DFT results

Within HSE06, strontium gallium sulfide (Fddd) is found to have a calculated band gap of 3.99 eV. Measurements on it find a band gap of 4.4 eV (orthorhombic).
Zn2GeSiAs4 (I-4) was studied in HSE06, where its calculated band gap equals 1.42 eV.
Within r2SCAN, CaNaO6TaTi (P-1) is found to have a calculated band gap of 2.88 eV.
Within r2SCAN, LiSc3Se4 (R-3m) is found to have a calculated band gap of 0.00 eV.